First-principles data

r2SCAN meta-GGA run on bixbyite In2O3 (Ia-3), Er on In's site, on the 24d site with 6 O neighbours at a mean 2.19 Å finished: Bader charge of the Er atom (defect charge 0) = 2.19 e
r2SCAN meta-GGA run on ordered Hf0.5Zr0.5O2 (Cmmm), erbium on the zirconium site finished: Bader charge of the Er atom (defect charge -1) = 2.22 e